DFT results

## amorphous multicomponent oxide with In, Ga and Zn cations in a mole ratio of 1:3:2, H atom (neighbours Ga at 1.55 Å (which has 3 O); nearest O at 2.48 and 2.49 Å) at an O vacancy holding one H (charge 0; as H on metal; the missing O was bonded to 2 Ga and 1 Zn; nearest metals Zn at 1.4 Å, Ga at 1.9 Å, Ga at 2.3 Å, Zn at 3.1 Å and Zn at 3.7 Å)
DFT-r2SCAN results
remark: a learned potential made the glass; this form is never the stable one in HSE06
s-projected atomic spin population (PAW sphere): 0.000 electrons

## amorphous multicomponent oxide with In, Ga and Zn cations in a mole ratio of 3:1:2, O atom (neighbours Ga at 1.86 Å (which has 4 O), Ga at 1.88 Å (4 O), Ga at 1.89 Å (3 O); 3.09 Å from the defect) at an O vacancy holding one H (charge 0; as H on metal; the missing O was bonded to 3 In and 1 Ga; nearest metals Zn at 1.7 Å, Ga at 1.8 Å, In at 2.5 Å, Zn at 2.9 Å and Zn at 3.5 Å)
LAK on r²SCAN geometries results
remark: a learned potential made the glass; this form is never the stable one in HSE06
s-projected atomic spin population (PAW sphere): 0.007 electrons
on-site p spin magnetisation within the PAW radius: 0.047 electrons

## amorphous oxide of In and Ga in the atomic ratio 1:5, O atom (neighbours Ga at 1.86 Å (which has 4 O), Ga at 1.87 Å (3 O), Ga at 1.99 Å (4 O); 3.68 Å from the defect) at an O vacancy holding one H (charge 0; as H on metal; the missing O was bonded to 1 In and 2 Ga; nearest metals In at 1.9 Å, Ga at 2.0 Å, Ga at 2.3 Å, Ga at 3.2 Å and Ga at 3.6 Å)
DFT-r2SCAN results
remark: a learned potential made the glass; this form is never the stable one in HSE06
s-projected atomic spin population (PAW sphere): 0.009 electrons
on-site p spin magnetisation within the PAW radius: 0.082 electrons

## low-density amorphous InGaZnO₄ (5.24 g/cm³), O atom (neighbours Ga at 1.84 Å (which has 3 O), Zn at 1.88 Å (4 O), In at 2.15 Å (6 O), In at 2.61 Å (7 O); 2.95 Å from the defect) at an O vacancy (charge +1; the missing O was bonded to 1 In, 2 Ga and 1 Zn; nearest metals Ga at 1.8 Å, Ga at 1.9 Å, In at 2.7 Å, Zn at 2.9 Å and Zn at 3.7 Å)
HSE06 on r²SCAN geometries results
remark: a learned potential made the glass; this form is never the stable one in HSE06
s-projected atomic spin population (PAW sphere): 0.006 electrons
on-site p spin magnetisation within the PAW radius: 0.056 electrons

## amorphous oxide of Ga and Zn in the atomic ratio 1:1, Zn atom (neighbours O at 1.92, 1.99 and 2.04 Å; nearest metal Ga at 2.54 Å; 1.7 Å from the defect) at an O vacancy holding one H (charge 0; as H on metal; the missing O was bonded to 1 Ga and 2 Zn; nearest metals Ga at 1.6 Å, Zn at 1.7 Å, Zn at 2.3 Å, Ga at 3.2 Å and Ga at 3.4 Å)
DFT-r2SCAN results
remark: a learned potential made the glass; this form is never the stable one in HSE06
s-projected atomic spin population (PAW sphere): 0.080 electrons
on-site p spin magnetisation within the PAW radius: 0.073 electrons
on-site d spin population (PAW sphere): 0.006 electrons

## amorphous oxide of Ga and Zn in the atomic ratio 5:1, Ga atom (neighbours O at 1.79, 1.83, 1.91 and 1.91 Å; nearest metal Ga at 2.99 Å; 2.95 Å from the defect) at interstitial H (charge 0; as H on metal; nearest metals Zn at 1.9 Å, Ga at 2.2 Å, Ga at 2.8 Å, Ga at 2.9 Å and Ga at 3.0 Å)
DFT-r2SCAN results
remark: a learned potential made the glass; this form is never the stable one in HSE06
s-projected atomic spin population (PAW sphere): -0.001 electrons
on-site p spin magnetisation within the PAW radius: -0.002 electrons
on-site d spin population (PAW sphere): 0.000 electrons

## amorphous Ga-Zn oxide (Ga:Zn = 2:1), O atom (neighbours Zn at 1.95 Å (which has 4 O), Zn at 2.03 Å (4 O), Zn at 2.04 Å (3 O), Zn at 2.19 Å (5 O); 2.46 Å from the defect) with the most spin in its sphere at interstitial H (charge 0; as H on metal; nearest metals Zn at 1.7 Å, Zn at 1.8 Å, Zn at 2.1 Å, Ga at 3.3 Å and Ga at 3.5 Å)
LAK on r²SCAN geometries results
remark: a learned potential made the glass; this form is never the stable one in HSE06
s-projected atomic spin population (PAW sphere): 0.005 electrons
on-site p spin magnetisation within the PAW radius: 0.239 electrons

## amorphous multicomponent oxide with In, Ga and Zn cations in a mole ratio of 1:2:1, Ga atom (neighbours O at 1.82, 1.84, 1.85 and 1.90 Å; nearest metal Zn at 3.17 Å; 4.66 Å from the defect) at an O vacancy (charge +1; the missing O was bonded to 2 Ga and 1 Zn; nearest metals Zn at 1.8 Å, Ga at 1.8 Å, Ga at 2.9 Å, Ga at 3.2 Å and Ga at 3.2 Å)
HSE06 on r²SCAN geometries results
remark: a learned potential made the glass; this form is never the stable one in HSE06
s-projected atomic spin population (PAW sphere): 0.002 electrons
on-site p spin magnetisation within the PAW radius: 0.002 electrons
on-site d spin population (PAW sphere): 0.001 electrons

## amorphous multicomponent oxide with In, Ga and Zn cations in a mole ratio of 5:1:6, In atom (neighbours O at 2.01, 2.09, 2.12 and 2.18 Å; nearest metal Zn at 2.92 Å; 2.03 Å from the defect) at an O vacancy (charge +1; the missing O was bonded to 2 In, 1 Ga and 1 Zn; nearest metals Ga at 1.8 Å, In at 2.0 Å, Zn at 2.4 Å, In at 2.7 Å and In at 3.6 Å)
HSE06 on r²SCAN geometries results
remark: a learned potential made the glass; this form is never the stable one in HSE06
s-projected atomic spin population (PAW sphere): 0.028 electrons
on-site p spin magnetisation within the PAW radius: 0.030 electrons
on-site d spin population (PAW sphere): 0.018 electrons

## amorphous In-Ga-Zn oxide (In:Ga:Zn = 1:3:6), Ga atom (neighbours O at 1.82, 1.82 and 1.82 Å; nearest metal Zn at 2.97 Å; 1.83 Å from the defect) with the most spin in its sphere at an O vacancy (charge +1; the missing O was bonded to 1 Ga and 3 Zn; nearest metals Ga at 1.8 Å, Zn at 1.9 Å, Zn at 2.3 Å, Zn at 2.7 Å and Zn at 3.0 Å)
LAK on r²SCAN geometries results
remark: a learned potential made the glass; this form is never the stable one in HSE06
s-projected atomic spin population (PAW sphere): 0.057 electrons
on-site p spin magnetisation within the PAW radius: 0.083 electrons
on-site d spin population (PAW sphere): 0.011 electrons

## amorphous oxide of Ga and Zn in the atomic ratio 1:5, O atom (neighbours Zn at 1.87 Å (which has 4 O), Zn at 1.93 Å (4 O), Zn at 1.97 Å (4 O); 3.6 Å from the defect) at interstitial H (charge 0; as H on metal; nearest metals Zn at 1.7 Å, Zn at 1.7 Å, Ga at 2.9 Å, Zn at 3.0 Å and Zn at 3.1 Å)
LAK on r²SCAN geometries results
remark: a learned potential made the glass; the structure isn't a minimum in HSE06; this form is never the stable one in HSE06
s-projected atomic spin population (PAW sphere): 0.002 electrons
on-site p spin magnetisation within the PAW radius: 0.084 electrons

## amorphous In-Ga-Zn oxide (In:Ga:Zn = 4:1:1), H atom (neighbours In at 1.86 Å (which has 5 O), In at 1.90 Å (5 O); nearest O at 2.35 and 2.46 Å) at an O vacancy holding one H (charge 0; as H on metal; the missing O was bonded to 3 In and 1 Ga; nearest metals In at 1.8 Å, In at 1.9 Å, In at 2.5 Å, In at 3.3 Å and In at 3.4 Å)
DFT-r2SCAN results
remark: a learned potential made the glass; it may ionize in a larger cell; this form is never the stable one in HSE06
s-projected atomic spin population (PAW sphere): 0.005 electrons

## Ga₂O₃ (amorphous), Ga atom (neighbours O at 1.86, 1.91, 1.92, 1.92 and 2.09 Å; nearest metal Ga at 2.85 Å; 3.89 Å from the defect) at an O vacancy (charge +1; the missing O was bonded to 3 Ga; nearest metals Ga at 1.6 Å, Ga at 2.8 Å, Ga at 2.9 Å, Ga at 3.2 Å and Ga at 3.3 Å)
HSE06 on r²SCAN geometries results
remark: a learned potential made the glass; this form is never the stable one in HSE06
s-projected atomic spin population (PAW sphere): 0.001 electrons
on-site p spin magnetisation within the PAW radius: 0.000 electrons
on-site d spin population (PAW sphere): 0.000 electrons

## amorphous oxide of Ga and Zn in the atomic ratio 1:2, Ga atom (neighbours O at 1.84, 1.85 and 1.91 Å; nearest metal Ga at 2.96 Å; 1.61 Å from the defect) with the most spin in its sphere at an O vacancy (charge +1; the missing O was bonded to 1 Ga and 3 Zn; nearest metals Ga at 1.6 Å, Zn at 2.3 Å, Zn at 2.4 Å, Zn at 2.5 Å and Ga at 3.5 Å)
DFT-r2SCAN results
remark: a learned potential made the glass; this form is never the stable one in HSE06
s-projected atomic spin population (PAW sphere): 0.095 electrons
on-site p spin magnetisation within the PAW radius: 0.107 electrons
on-site d spin population (PAW sphere): 0.007 electrons

## amorphous In-Ga-Zn oxide (In:Ga:Zn = 1:4:1), H atom (neighbours Zn at 2.04 Å (which has 5 O), Ga at 2.14 Å (5 O); nearest O at 2.18 and 2.36 Å) with the most spin in its sphere at interstitial H (charge 0; as H on metal; nearest metals Zn at 2.0 Å, Ga at 2.1 Å, Ga at 2.6 Å, Ga at 2.9 Å and Ga at 3.2 Å)
DFT-r2SCAN results
remark: a learned potential made the glass; this form is never the stable one in HSE06
s-projected atomic spin population (PAW sphere): 0.297 electrons

## amorphous In-Ga oxide (In:Ga = 1:1), O atom (neighbours Ga at 1.84 Å (which has 4 O), Ga at 1.87 Å (4 O), In at 2.16 Å (5 O); 2.34 Å from the defect) at interstitial H (charge 0; as H on metal; nearest metals Ga at 1.9 Å, Ga at 2.5 Å, In at 2.7 Å, Ga at 2.7 Å and In at 2.7 Å)
HSE06 on r²SCAN geometries results
remark: a learned potential made the glass; this form is never the stable one in HSE06
s-projected atomic spin population (PAW sphere): 0.004 electrons
on-site p spin magnetisation within the PAW radius: 0.054 electrons